First-principles data

Q: What does DFT (PBEsol) give for trigonal Ti2CN [P-3m1]?
A: The electronic DOS in a window of about ±0.4 eV centered on the Fermi energy is 0.280 states/eV per atom.

Task: estimate the hybrid DFT (HSE06) result for tetragonal B3N2P [I-4m2] (-0.8% uniaxial strain along [110]).
Answer: calculated band gap 2.11 eV

Task: estimate the DFT (PBEsol) result for hexagonal InKO2 [P6_3/mmc].
Answer: second-order elastic constant C33 164.8 GPa, second-order elastic constant C44 37.36 GPa, ν (Hill average) 0.279, polycrystalline longitudinal sound velocity 5.482 km s⁻¹, transverse elastic wave velocity in the polycrystal 3.038 km s⁻¹ and Debye temperature (elastic) 414.4 K

Q: What does DFT (PBEsol) give for tetragonal SnTl2MgS4 [I-42m]?
A: The electron effective mass m* is 0.34 m0.

Task: estimate the DFT-LDA result for trigonal Al3CuAu2 [P-3m1].
Answer: electronic DOS in a window of about ±0.2 eV centered on the Fermi energy 0.250 states/eV per atom

Task: estimate the DFT (PBEsol) result for orthorhombic ordered BaSe0.8Te0.2 [Immm].
Answer: calculated Eg (direct) 1.722 eV

Q: What does PET-OMat-S (machine-learned potential) give for orthorhombic GaAg3Ba2 [Pmm2] (remark: without LO-TO splitting)?
A: The highest Γ-point phonon frequency is 140 1/cm.

Q: What does hybrid DFT (HSE06) give for InTi2C MAX phase?
A: The wavenumber of the lowest-lying optical phonon at the Brillouin zone centre (negative if imaginary) is 68.49 1/cm.

Q: What does hybrid DFT (HSE06) give for trigonal HgCdMg2Te4 [P3m1] (remark: without LO-TO splitting)?
A: The highest Γ-point phonon frequency is 266 1/cm.

Task: estimate the DFT-LDA result for orthorhombic CuPtCo [Imm2].
Answer: magnetic moment per atom 0.70 μB per atom

Task: estimate the DFT (PBEsol) result for ZrWSn2S8 [C2/m].
Answer: Debye temperature (elastic) 254.4 K

Task: estimate the DFT (r2SCAN) result for orthorhombic AlGa2MgCa [F222].
Answer: V/N 20.8 Å³ per atom

Task: estimate the hybrid DFT (HSE06) result for orthorhombic CdCaSrAsSb [Cmc2_1].
Answer: wavenumber of the lowest-lying optical phonon at the Brillouin zone centre (negative if imaginary) 51.43 1/cm

Task: estimate the GFN1-xTB (tight binding) result for trigonal Al2GaP2As [P3m1] (at 2 GPa).
Answer: V/N 21.3 Å³ per atom

Task: estimate the HSE12s result for trigonal AlIn3PN3 [P3m1].
Answer: calculated band gap 0.00 eV

Q: What does DFT (r2SCAN) give for monoclinic Al3Ag2Ti [Pm] (on the lattice of TiCu2Al3)?
A: The room-temperature resistivity is 11.9 μΩ cm.